Q: What does EAM (force field) give for FePd3 [I4/mmm]?
A: The shear modulus (Hill average) is 55.85 GPa, the Young's modulus (Hill average) is 153.2 GPa, the elastic constant C11 is 240.1 GPa, the elastic constant C12 is 178.3 GPa, the elastic constant C13 is 177.4 GPa and the elastic constant C33 is 237.0 GPa.

Q: What does r2SCAN meta-GGA give for CdHgSeTe [R3m]?
A: The volume is 32 Å³/atom.